rev-vdW-DF2 gives solid Fe(C14H16) (C14H16 has SMILES CC(CCc1ccc[cH-]1)c1ccc[cH-]1) (molecular solid crystallizing in P21/c, primitive cell containing 4 formula units) (remark: this method missed its lab check on differences between like compounds; probably too high, as the crystal has no thermal expansion or disorder) a ΔS_subl (T = 298 K, P = 1 bar) of 209 J/(mol K). rev-vdW-DF2 predicts that solid Hf(C9H19O4Si2)2(OSiMe3)2 (C9H19O4Si2 has SMILES C[Si](C)(C)OC(=O)C=C([O-])O[Si](C)(C)C) (molecular solid in C2/c, primitive cell of 2 formula units, assumed to pack like the corresponding zirconium compound) (remark: this method missed its lab check on differences between like compounds; probably too high, as the crystal has no thermal expansion or disorder) has a ΔS_subl (T = 298 K, P = 1 bar) of 337 J/(mol K).